Calculations on the reaction HCOOH* → HCO* + OH* on Ru(10-15) precovered with 1.2 dmpd per nm² (1.69 nm² cell, dmpd: 2,4-dimethylpentadienyl) with RPBE//rev-vdW-DF2 (remark: any barrier to entering the layer is left out) yield an E_TS relative to the gas-phase reactant of 0.03 eV.